{"formula": "CaYAsS", "sg": "R3m", "xc": "PBEsol", "remark": "without LO-TO splitting", "top optical phonon [cm⁻¹]": 237}
{"formula": "Zr4P2Se3S", "sg": "Pm", "case": "-0.75% uniaxial strain along [100]", "xc": "r2SCAN+D3(BJ)", "longest distance from P to its first shell of neighbours [Å]": 2.647, "mean transverse strain [%]": 0.167}
{"formula": "SiPtO4", "sg": "I4_1md", "xc": "r²SCAN", "lowest optical phonon at the zone centre (negative if imaginary) [cm⁻¹]": 123.6}
{"formula": "WMo3Se8", "sg": "P-6m2", "xc": "HSE06+D3(BJ)", "theoretical band gap [eV]": 1.1}
{"formula": "Cs2KRbAg2Sb2", "sg": "Pm", "xc": "r²SCAN", "mean electron mass [electron masses]": 0.63}
{"formula": "Y2Zn4AlGa3", "sg": "C222", "xc": "r2SCAN+SOC", "energy of formation [eV per atom]": -0.5}
{"formula": "Al4N3P", "sg": "Cm", "xc": "r²SCAN", "energy of formation [eV per atom]": -1.1}
{"formula": "AlInGaBSbAs3", "sg": "Pm", "xc": "TASK", "hole mass (harmonic mean over directions) [m_e]": 0.183}
{"formula": "indium orthotantalate", "sg": "Cmmm", "case": "[010]–[100] shear strain: +4.5%", "xc": "PBEsol", "theoretical smallest direct gap [eV]": 2.530}
{"formula": "KTlTeSe4", "sg": "Cm", "xc": "RPA@r2SCAN", "energy of formation [eV per atom]": -0.5}
{"formula": "V3Mo3Sn2", "sg": "R32", "case": "cell parameters taken from V3Mo3Ge2", "xc": "LDA", "density of states within about 0.2 eV of the Fermi level [states/eV per atom]": 0.399}
{"formula": "Nb2WSi6", "sg": "C222", "case": "cell parameters taken from V2WSi6", "xc": "PBEsol+SOC", "density of states within about 0.2 eV of the Fermi level [states/eV per atom]": 0.307}
{"formula": "Cd2GeSiP4", "sg": "I-4", "xc": "r2SCAN+SOC", "energy of formation [eV per atom]": -0.2}
{"formula": "Mg2SSe", "sg": "P-4m2", "case": "+1.5% biaxial strain in the (100) plane", "xc": "PBEsol", "remark": "without LO-TO splitting", "top optical phonon [cm⁻¹]": 324}
{"formula": "TiSn2Se6", "sg": "C2/m", "case": "cell parameters taken from ZrSn2Se6", "xc": "r2SCAN+rVV10", "mean distance to the nearest neighbour [Å]": 2.653, "mean distance from the Ti site to its 6 nearest neighbours [Å]": 2.613}
{"formula": "Hf3C2F", "sg": "P-3m1", "xc": "HSE06", "energy of formation [eV per atom]": -1.3}
{"formula": "Ge3S2Se4", "sg": "P-3m1", "xc": "r2SCAN+rVV10", "volume [Å³ per atom]": 22}
{"formula": "TiWS2Se2", "sg": "Cm", "xc": "HISS+SOC", "theoretical band gap [eV]": 0.0}
{"formula": "Cs3Au2Br", "sg": "Immm", "case": "pressurized to 4 GPa", "xc": "HSE06", "theoretical band gap [eV]": 2.2}
{"formula": "AlGeSe", "sg": "R-3m", "xc": "LDA", "energy of formation [eV per atom]": -0.5}
{"formula": "Au2SnSb", "sg": "R-3m", "xc": "PBEsol", "density of states within about 0.2 eV of the Fermi level [states/eV per atom]": 0.463, "mean Fermi velocity [10⁵ m/s]": 10.17, "shear modulus (Hill average) [GPa]": 16.69, "Young's modulus (Hill average) [GPa]": 47.18, "elastic constant C11 [GPa]": 119.5, "elastic constant C12 [GPa]": 69.50}
{"formula": "NbFeNiGa", "sg": "I-4m2", "xc": "MACE-MPA-0 (machine-learned potential)", "volume [Å³ per atom]": 13}
{"formula": "ZrSn3S7Se", "sg": "P3m1", "xc": "PET-MAD-S 1.6+D3(BJ) (machine-learned potential)", "remark": "without LO-TO splitting", "top optical phonon [cm⁻¹]": 363}
{"formula": "Ca3MgCu2", "sg": "P4/mmm", "xc": "LDA (VWN)", "density of states within about 0.2 eV of the Fermi level [states/eV per atom]": 0.842}